Cu [Fm-3m], step along [1-10] on the (110) surface, unreconstructed, one layer high | r²SCAN+rVV10 on rescaled PBEsol geometries (remark: this method missed its lab check; not converged with the slab's thickness or the k-mesh) | step formation energy per length (extrapolated to an isolated step from terraces 5.4 to 16.1 Å wide) 5.9 meV/Å